Al2Mn2SrO7 in C2/c, #15 was studied in PBE+U, where its largest spin moment on one atom equals 3.890 μB.